{"compound": "AcAg₂BS₄", "space_group": "I222", "method": "DFT-r2SCAN", "hole mass (harmonic mean over directions) [m_e]": 0.463}
{"compound": "MgScNi", "space_group": "I4mm", "method": "PET-OMat-S (machine-learned potential)", "elastic constant C44 [GPa]": 42.51, "Poisson's ratio (Hill average)": 0.292, "longitudinal speed of sound in a polycrystal [km/s]": 5.027, "transverse speed of sound in a polycrystal [km/s]": 2.725, "elastic Debye temperature [K]": 345.8}
{"compound": "SrPtTeO₆", "space_group": "P312", "method": "MACE-MPA-0 (machine-learned potential)", "remark": "without LO-TO splitting", "highest zone-center phonon [cm⁻¹]": 610}
{"compound": "Cs₂RbGaF₆", "space_group": "R-3", "method": "DFT-r2SCAN", "remark": "doubtful", "static dielectric constant": 7.7}
{"compound": "FrKI₂", "space_group": "R-3m", "method": "vdW-DF2", "volume [Å³ per atom]": 54.7}
{"compound": "Cs₂InGaSe₄", "space_group": "C2", "method": "DFT-PBEsol", "hole mass (harmonic mean over directions) [m_e]": 1.173, "shear modulus (Hill average) [GPa]": 6.12, "Young's modulus (Hill average) [GPa]": 15.81, "highest zone-centre vibration of the computed cell [cm⁻¹]": 259.2, "energy of mixing from CsInSe2 and CsGaSe2 in the C2/c structure [meV/atom]": 4.483, "Poisson's ratio (Hill average)": 0.291}
{"compound": "MgPtPdSn", "space_group": "F-43m", "method": "DFT-HSE06", "lowest optical phonon at the zone centre (negative if imaginary) [cm⁻¹]": 82.96}
{"compound": "BaSiF6", "space_group": "R-3m", "system": "+2% uniaxial strain along [0001]", "method": "DFT-PBEsol", "calculated band gap [eV]": 7.56}
{"compound": "CsAuCdSe2", "space_group": "Cmme", "system": "-0.75% biaxial strain in the (001) plane", "method": "DFT-PBEsol", "volume [Å³ per atom]": 29.7}
{"compound": "Rh₃NiGa₂", "space_group": "Cmmm", "method": "DFT-HSE06", "density of states within about 0.2 eV of the Fermi level [states/eV per atom]": 0.179, "spin polarisation near the Fermi level [%]": -25.62, "largest spin moment on one atom [μB]": 1.331}
{"compound": "SnPbSi", "space_group": "P-3m1", "method": "DFT (LDA)", "density of states within about 0.2 eV of the Fermi level [states/eV per atom]": 0.257, "shear modulus (Hill average) [GPa]": 15.40, "Young's modulus (Hill average) [GPa]": 41.39, "elastic constant C11 [GPa]": 59.94, "elastic constant C12 [GPa]": 36.24, "elastic constant C13 [GPa]": 30.58}
{"compound": "Ni₆Zn₂N", "space_group": "Fm-3m", "method": "PET-OMat-S (machine-learned potential)", "volume [Å³ per atom]": 10.8}
{"compound": "ScKF4", "space_group": "P4/mmm", "method": "DFT-r2SCAN", "lowest optical phonon at the zone centre (negative if imaginary) [cm⁻¹]": 136.1, "mean electronic relative permittivity": 2.354, "long-wavelength refractive index (mean over directions)": 1.534, "birefringence (extraordinary less ordinary index)": -0.051}
{"compound": "PbS2", "space_group": "I4/mcm", "method": "DFT (LDA)", "formation energy [eV per atom]": -0.44}
{"compound": "LaPdCu₂", "space_group": "R3m", "method": "r2SCAN+rVV10", "volume [Å³ per atom]": 19.0}
{"compound": "HfNb2TaC4", "space_group": "Pmmm", "method": "DFT-PBEsol", "bulk modulus [GPa]": 308}
{"compound": "KVBr6", "space_group": "C2/m", "method": "DFT-r2SCAN", "lowest optical phonon at the zone centre (negative if imaginary) [cm⁻¹]": 24.96}
{"compound": "Cs₂KZrOF₅", "space_group": "I4mm", "method": "DFT-HSE06", "volume [Å³ per atom]": 20.6}
{"compound": "KCd2AlS4", "space_group": "I-42m", "method": "DFT-r2SCAN", "electron effective mass [electron masses]": 0.21}
{"compound": "Zr₅Zn", "space_group": "P-62m", "system": "[1-100], [11-20] shear strain component = +1.5%", "method": "DFT-HSE06", "density of states within about 0.2 eV of the Fermi level [states/eV per atom]": 0.541, "energy relative to the unstrained cell [meV/atom]": 0.850, "shear stress [GPa]": 0.831}
{"compound": "Pt2Mo-type MoNi2", "space_group": "Immm", "method": "DFT-HSE06", "remark": "doubtful: it includes the strain energy of another functional's geometry", "formation energy [eV per atom]": 0.06}
{"compound": "K₃InNb₂O₈", "space_group": "P-3m1", "method": "DFT-r2SCAN", "remark": "without LO-TO splitting", "highest zone-center phonon [cm⁻¹]": 900}
{"compound": "epsilon-tetramanganese nitride", "method": "PBEsol+SOC", "magnetic moment [μB per atom]": 2.32, "observed": "saturation moment per atom 0.234 μB (4.2 K, ferromagnetic component, neutron diffraction)"}
{"compound": "MnAl₂Te₄", "space_group": "I-42m", "system": "[001], [110] shear strain component = +3.38%", "method": "DFT (LDA)", "magnetic moment [μB per atom]": 0.00}
{"compound": "CsRb₃H₄Se₄", "space_group": "P1", "method": "AM05", "energy of mixing from CsHSe and RbHSe in the P-1 structure [meV/atom]": 3.449}
{"compound": "YBrCl₂", "space_group": "P1", "method": "r2SCAN+D3(BJ)", "lattice constant a [Å]": 6.575, "lattice constant b [Å]": 6.886, "lattice constant c [Å]": 6.918, "density [g/cm³]": 3.110, "mean distance to the nearest neighbour [Å]": 2.679, "mean distance from Y to its 6 nearest neighbours [Å]": 2.694}
{"compound": "SrPd2Zn", "space_group": "R-3m", "method": "DFT-PBEsol", "density of states within about 0.2 eV of the Fermi level [states/eV per atom]": 0.335, "mean Fermi velocity [10⁵ m/s]": 7.008, "shear modulus (Hill average) [GPa]": 28.26, "Young's modulus (Hill average) [GPa]": 73.00, "elastic constant C11 [GPa]": 131.7, "elastic constant C12 [GPa]": 46.52}
{"compound": "YTaSb", "space_group": "P4/nmm", "method": "PET-MAD-S 1.6 (machine-learned potential)", "formation energy [eV per atom]": -0.65}
{"compound": "skutterudite iridium triantimonide", "system": "(111)-plane biaxial strain: -0.8%", "method": "sX-LDA", "remark": "doubtful: the gap is so narrow that the bands may be crossed or inverted", "calculated band gap [eV]": 0.02}
{"compound": "Ag₂GeTe₂S", "space_group": "Cmc2₁", "system": "under 3 GPa pressure", "method": "B1WC", "calculated band gap [eV]": 0.86}
{"compound": "In₄S₂Te₃Se", "space_group": "P1", "system": "(010)-plane biaxial strain: +2%", "method": "vdW-DF-cx", "calculated band gap [eV]": 0.99}
{"compound": "SnTiS₂Se₂", "space_group": "P3m1", "method": "rVV10", "elastic constant C44 [GPa]": 7.14, "Poisson's ratio (Hill average)": 0.285}